Compound & Space group & System & Theory & Remark & Surface energy [J/m2] \\
\hline
InCu₂Ag₂(10-11) slab & R-3m, no. 166 & 5.0 Å film & LDA & doubtful: it includes the strain energy of another functional's geometry & 1.11 \\
Ta5Ni8 & R-3m & (10-11) surface, 12.2 Å film & r²SCAN+rVV10 & - & 3.03 \\
LaInOSe2 & P4/nmm & (100) surface, 6.1 Å film & LDA & doubtful: it includes the strain energy of another functional's geometry & 0.78 \\
Mo2Rh2Pt5 & C2/m & (001) surface, 15.6 Å film & PBEsol & - & 3.19 \\
tetragonal AgCsCl₂(0 0 1) slab & - & 9.7 Å film & PET-OMAD-S (machine-learned potential) & - & 0.08 \\
Ti2V4W3 & P-3m1 & (11-20) surface, 8.7 Å film & MACE-MPA-0 (machine-learned potential) & - & 2.37 \\
Mo₈WNb₂(0 0 1) slab & C2/m, no. 12 & 20.4 Å film & r²SCAN+rVV10 & - & 3.67 \\
Al₃GaP₂Sb₂(0 1 0) slab & Cm, no. 8 & 4.1 Å film & r2SCAN & - & 0.57 \\
Ga₂IrBa(11-20) slab & R-3m, no. 166 & 6.4 Å film & HSE06 & doubtful: it includes the strain energy of another functional's geometry & 1.00 \\
MoReS2Te2 & Imm2 & (110) surface, 5.0 Å film & PBEsol & - & 0.63 \\
PtV₄(10-11) slab & R-3m, no. 166 & 3.5 Å film & r2SCAN & - & 2.62 \\
BiZr₂O₂(1 0 1) slab & I4/mmm, no. 139 & 10.6 Å film & SevenNet-l3i5 (machine-learned potential) & - & 0.83 \\
BaIr & P63/mmc & (11-20) surface, 5.3 Å film & BEEF-vdW & doubtful: it includes the strain energy of another functional's geometry & 0.50 \\
CuIrMg₄(1 0 1) slab & P4/mmm, no. 123 & 9.1 Å film & PBEsol & - & 1.32 \\
NiLaGeN(1 0 0) slab & P4/nmm, no. 129 & 3.8 Å film & r2SCAN & - & 1.17 \\
AlYN₂(1 0 0) slab & Pna2₁, no. 33 & 11.9 Å film & optB88-vdW & doubtful: it includes the strain energy of another functional's geometry & 1.70 \\
CuIrRu(1 1 0) slab & P4/nmm, no. 129 & 7.6 Å film & MACE-MPA-0 (machine-learned potential) & - & 2.36 \\
Fe₂ThSi₂(1 0 0) slab & I4/mmm, no. 139 & 6.0 Å film & r2SCAN & doubtful: it includes the strain energy of another functional's geometry & 2.16 \\
ZrPdAs₂(1 0 0) slab & P4/nmm, no. 129 & 5.8 Å film & PET-OMat-S (machine-learned potential) & - & 1.11 \\
PdIrSi₂(0 1 0) slab & P2₁/m, no. 11 & 7.0 Å film & PBEsol & - & 2.08 \\
Zr2TiRh3 & Immm & (001) surface, 14.6 Å film & PET-OMat-S (machine-learned potential) & - & 1.33 \\
HgPb₂F₆(1 1 0) slab & Immm, no. 71 & 10.0 Å film & r²SCAN+rVV10 & doubtful: it includes the strain energy of another functional's geometry & 0.37 \\
SrZnGa2 & Cmcm & (001) surface, 10.1 Å film & r2SCAN & - & 0.95 \\
AlAu₄Y₅(1 0 1) slab & P4/mmm, no. 123 & 10.5 Å film & PET-OMat-S (machine-learned potential) & - & 1.13 \\
RhMnSrGe₂(1 0 0) slab & I-4m2, no. 119 & 6.2 Å film & r2SCAN & doubtful: it includes the strain energy of another functional's geometry & 1.22 \\
GaHg₂CsSe₄(0 1 0) slab & I222, no. 23 & 12.4 Å film & SevenNet-0 (machine-learned potential) & - & 0.06 \\
Pd₅Pt(11-20) slab & P-6m2, no. 187 & 4.1 Å film & EAM (force field) & - & 2.00 \\
β-TaNO(1 0 0) slab & - & 4.9 Å film & SevenNet-l3i5 (machine-learned potential) & doubtful & 1.05 \\
ordered Hf₀.₅Ti₀.₅Ag(1 1 0) slab & P4mm, no. 99 & 7.1 Å film & HSE06 & doubtful: it includes the strain energy of another functional's geometry & 1.77 \\
Cr₅W₄(1 0 0) slab & I4/mmm, no. 139 & 8.9 Å film & r2SCAN & - & 3.76 \\
CuO₂Br(11-20) slab & R-3m, no. 166 & 7.9 Å film & PBEsol & - & 0.54 \\
AlCuAg₂(1 1 0) slab & P4mm, no. 99 & 8.5 Å film & HSE06 & doubtful: it includes the strain energy of another functional's geometry & 1.03 \\